Simulation summary

| Compound | Symmetry | Case | Method | Remark | Result |
|---|---|---|---|---|---|
| CuAl2-type dichromium boride | - | +1% [001] uniaxial strain | hybrid DFT (HSE06) | - | electronic density of states near the Fermi level (within about 0.2 eV) 0.380 states/eV per atom; energy difference ΔE with respect to the unstrained lattice 1.341 meV atom⁻¹; uniaxial tensile stress (negative in compression) 4.325 GPa |
| divanadium carbide | P-3m1, No. 164 | - | GFN1-xTB (tight binding) | - | incompressibility 121 GPa |
| In3Ga4P4As3 | R3m, No. 160 | - | r²SCAN-L | doubtful: it includes the strain energy of another functional's geometry | formation energy from the elements -0.4 eV atom⁻¹ |
| IrCo2GeSi2 | Amm2 | - | DFT (PBEsol) | - | mean atomic volume 12 Å^3/atom |